Simulation summary

compound & case & theory & remark & log10(k$_{rev}$/s⁻¹) at 300 °C, per site at unit coverages \\
\hline
the reaction Ru(cymene)(chd)* + O* → Ru(cyclo[C(CH(CH3)2)CHCHC(CH2)CHCH])(chd)* + OH* on Ru(0001) & chd: 1,3-cyclohexadiene, cymene: p-cymene & harmonic transition-state theory on RPBE//rev-vdW-DF2 & an adsorbate's ring lies on the surface, and has nearly left its metal & -8.2 \\
reaction of adsorbed BH$_{3}$ with adsorbed F to give adsorbed BH$_{2}$ and adsorbed HF on Rh(111) pre-covered with 11.9 F atoms per nm² & surface cell area 1.01 nm² & harmonic transition-state theory on RPBE//rev-vdW-DF2 & an adsorbed state may be short-lived; only an estimate, as no saddle converged & -10.5 \\
CH$_{3}$CH$_{2}$I* → CH$_{3}$CHI* + H* on Ir(111) precovered with 4.8 I/nm² & surface cell area 1.03 nm² & harmonic transition-state theory on rev-vdW-DF2 & this method missed its lab check on clean surfaces' barriers; an adsorbed state may be short-lived & 5.6 \\